Computed values

Formula & Case & Functional & Result \\
\hline
isolated neutral Ar–Ca diatomic system & positive sign corresponds to δ+ on Ca, lowest electronic state obtained & scalar-relativistic r2SCAN & dipole moment μ at an interatomic distance of 1.1 Å 0.38 D; dipole moment μ at an interatomic distance of 1.2 Å -0.15 D; dipole moment μ at an interatomic distance of 1.3 Å 0.41 D; dipole moment μ at an interatomic distance of 1.4 Å 0.41 D; dipole moment μ at an interatomic distance of 1.5 Å 0.11 D; dipole moment μ at an interatomic distance of 1.6 Å -0.36 D \\
isolated neutral Cu–Y diatomic system & positive sign corresponds to δ+ on Y, lowest electronic state obtained & scalar-relativistic r2SCAN & dipole moment μ at an interatomic distance of 1.2 Å 5.20 D; dipole moment μ at an interatomic distance of 1.3 Å 5.00 D; dipole moment μ at an interatomic distance of 1.4 Å 4.92 D; dipole moment μ at an interatomic distance of 1.5 Å 4.98 D; dipole moment μ at an interatomic distance of 1.6 Å 5.10 D; dipole moment μ at an interatomic distance of 1.8 Å 2.60 D \\
gaseous Rh(cod) & name: (1,5-cyclooctadiene)rhodium & ωB97M-V without VV10//ωB97X-D3(BJ) & permanent dipole moment (PDM) 0.54 D \\
gaseous Ga2(mmp)2Cl4 & from the crystal with space group P21/c, 2 formula units per primitive cell & rev-vdW-DF2 & magnitude of the molecular dipole 0.00 D; minimum harmonic wave number 25 cm-1; average length of the Ga–Cl bonds 2.175 angstrom; average length of the Ga–O bonds 2.056 angstrom \\